Calculated properties

amorphous Al2O3 with 7.2 OH groups/nm², surface O atom (bonded to 2 Al; 2.2 Å below the adsorbate-free surface's top heavy atom) beside reacted MoF6 (split into F5MoO (with O from the slab, with no bond to the surface) and F (on Al)), surface coverage 0.90 nm⁻² by r2SCAN+rVV10 (remark: one small patch, and a learned potential made the glass; the surface is metastable, as it has a lower form; includes a rearrangement of the slab; other products may be lower) => shortest O–Al bond 1.71 Å, distance from O to its farthest bonded Al neighbor 1.74 Å